Calculated properties

formula  symmetry  case  functional  remark  result
Ga₂NiFe₅  I4/mmm  -  r²SCAN+rVV10  -  net magnetic moment 1.57 μB per atom
CoW₂Ta₃  P4/mmm  -  SG4  -  lowest optical phonon at the zone centre (negative if imaginary) 69.96 cm⁻¹
AgBiSBr2  Cmcm  on the lattice of AgBiSCl2  r2SCAN  -  mean distance to the nearest neighbour 2.664 Å; mean distance from the Br site to its 10 nearest neighbours 3.278 Å
GaCuBa  P4/nmm  -  PBEsol  without LO-TO splitting  highest zone-center phonon frequency 196 cm⁻¹
TiV2Si2C5  P3m1  -  r2SCAN  -  volume 11.3 Å³ per atom
Pd₂YLa  P4/mmm  at the lattice parameters of LaYAg₂  optPBE-vdW  -  density of states within about 0.2 eV of the Fermi level 0.862 states/eV per atom; mean Fermi velocity 4.350 10⁵ m/s
AlCuAg₂  P2/m  -  HISS  -  volume 15.6 Å³ per atom
Ru₃CuNi₂Pt₂  Fmmm  under biaxial strain of -1% in the (001) plane  PBEsol  -  density of states within about 0.2 eV of the Fermi level 1.488 states/eV per atom; energy relative to the unstrained cell 2.574 meV/atom; mean in-plane stress, positive in tension -3.471 GPa